First-principles data

| crystal | system | functional | shortest Pt-Pt distance within the cluster [Å] | shortest distance to a surface Ru atom [Å] | net Bader charge on the cluster [e] | net Hirshfeld spin moment on the cluster [μB] | adhesion energy against the free cluster frozen in this shape (positive if bound) [eV] |
|---|---|---|---|---|---|---|---|
| Ru(0001)-supported Pt4 cluster | energetically best mounded or standing shape | r2SCAN+rVV10 | 2.56 | 2.54 | -0.99 | 0.0 | 11.81 |